I⁻ formation from gaseous RuOI2 by electron-induced ion-pair dissociation, leaving RuOI⁺ by PBE0-D3(BJ)//ωB97X-D3(BJ) (remark: not checked against measurements; a ground state's spin is unsure) → thermochemical threshold energy at 0 K 8.41 eV
aniline adsorbed on dried amorphous SiO2, with strained, exposed Si and 1.4 free OH per nm², molecular adsorbate, areal density 0.69 nm⁻² by RPA@PBEsol//r2SCAN+rVV10 (remark: the same calculation in CCSD(T)-corrected RPA+rSE missed its lab check; one small patch, and a learned potential made the glass; the surface is metastable, as it has a lower form) → adsorption energy (negative if bound) -1.69 eV
monoclinic HfO2 in P21/c, Si on Hf's site next to interstitial N, in its lowest form at each charge by HSE06 (remark: a charge isn't stable at this strain; not checked against measurements) → change in formation energy at +2% biaxial strain in the (001) plane (charge +1, Fermi level at the valence band top) -6 meV
a vacancy of W in free-standing monolayer WS2 (2H) under 2% biaxial compression by r2SCAN+rVV10 (remark: such values missed their lab check) → transition level above valence band (-1/-2) 2.21 eV, transition level below conduction band (-1/-2) -0.10 eV, transition level relative to the vacuum level (-1/-2) -3.66 eV
pristine Ru(0001), band of the in-plane vibration of H bonded to three Ru (the higher in wavenumber of 2 such; one mode per cell) at the reacting site after the step aniline → NHPh* + H* (aniline dissociates at a bond to H), supercell cross-section 1.0 nm² by PBEsol (remark: not checked against measurements; the product may have lower forms) → infrared intensity (per cell, field normal to the surface) 0.1 km/mol
Al(CH3)F(a) → Al(CH3)(a) + F(a) on the Rh(111) facet by r2SCAN+rVV10//rev-vdW-DF2 (remark: the same calculation in rev-vdW-DF2 missed its lab check; the slab's lower magnetic state isn't used) → activation barrier from the adsorbed reactant 1.53 eV
amorphous InGaZnO4 of low density (5.53 g/cm³), O atom (of a hydroxyl; neighbours Zn at 2.09 Å (which has 4 O), Ga at 2.11 Å (5 O), In at 2.15 Å (5 O); H at 0.993 Å; 0.99 Å from the defect) at interstitial H (charge +1; as a hydroxyl; nearest metals Zn at 2.5 Å, In at 2.6 Å, Zn at 2.6 Å, Ga at 2.7 Å and Zn at 2.9 Å) by r2SCAN (remark: not checked against measurements; a learned potential made the glass; the structure isn't a minimum in HSE06; includes a lasting rearrangement of the glass; without the cell's charged background, about 0.2 eV higher per unit of positive charge; with the core hole its sign may differ) → initial-state O 1s binding-energy shift (relative to its element's mean in the defect-free film) 0.96 eV, initial-state O 1s binding-energy shift (relative to the same atom without the defect) 1.11 eV
Si (elemental silicon) in Fd-3m, ordered alloy with C substituting for 1 of 16 Si atoms, F-43m Si15C cell, zero net charge, (111)[11-2] shear deformation with all other strains free to relax by r2SCAN → true shear stress (at 21% shear strain) 8.13 GPa, true shear stress (at 24.5% shear strain) 8.51 GPa, true shear stress (at 28% shear strain) 8.81 GPa, true shear stress (at 31.5% shear strain) 8.80 GPa, true shear stress (at 35% shear strain) 8.67 GPa
amorphous In-Ga-Zn oxide (In:Ga:Zn = 10:1:1), O atom (bonded to 4 In; 2.89 Å from the defect) at interstitial H (charge -1; as a hydroxyl; nearest metals In at 2.6 Å, Ga at 2.7 Å, In at 2.7 Å, In at 2.7 Å and In at 2.8 Å) by r2SCAN (remark: not checked against measurements; a learned potential made the glass; it may ionize in a larger cell; metals trap two of the electrons, and in HSE06 such forms are almost never as stable as charge +1; without the cell's charged background, about 0.2 eV higher per unit of positive charge; with the core hole its sign may differ) → initial-state O 1s binding-energy shift (relative to its element's mean in the defect-free film) 0.41 eV, initial-state O 1s binding-energy shift (relative to the same atom without the defect) -0.06 eV
gas-phase dissociative electron attachment e⁻ + MoEtCl4 → MoEtCl3 + Cl⁻ by ωB97M-V//ωB97X-D3(BJ) (remark: not checked against measurements) → thermochemical threshold energy at 0 K -1.53 eV
amorphous In-Ga-Zn-O (In:Ga:Zn = 1:1:2), O atom (neighbours Ga at 1.89 Å (which has 4 O), Zn at 1.99 Å (4 O), In at 2.07 Å (5 O), Zn at 2.29 Å (5 O)), pristine structure from quench run 1 by r2SCAN (remark: not checked against measurements; a learned potential made the glass) → initial-state O 1s binding-energy shift (relative to its element's mean in the defect-free film) 0.17 eV
rock salt zirconium(III) nitride in Fm-3m, vanadium-for-Zr substitution by RPBE (remark: not checked against measurements) → isotropic principal value of the elastic dipole (positive if it expands the crystal) -6.8 eV